DFT results

Q: What does transition-state theory on rev-vdW-DF2//r2SCAN+rVV10 (no better than guessing on published processes) give for the initial uptake of tetrakis(dimethylamido)zirconium with no inhibitor on bare Cu(111) vs. a-Al2O3 (7.2 OH/nm²) (precursor supplied at 10 Pa) (remark: this method missed its lab check on sticking probabilities; first steps on ideal surfaces, not a film's selectivity; one patch of a glass that a learned potential made; the slab has a lower form; this approach missed its lab check on selectivity; uptake on Cu(111) may be too high)?
A: The lg of the substrate-to-substrate uptake rate ratio, Cu(111) divided by Al2O3, T = 150 °C is -0.1, the lg of the substrate-to-substrate uptake rate ratio, Cu(111) divided by Al2O3, T = 250 °C is -1.1 and the lg of the substrate-to-substrate uptake rate ratio, Cu(111) divided by Al2O3, T = 350 °C is -2.2.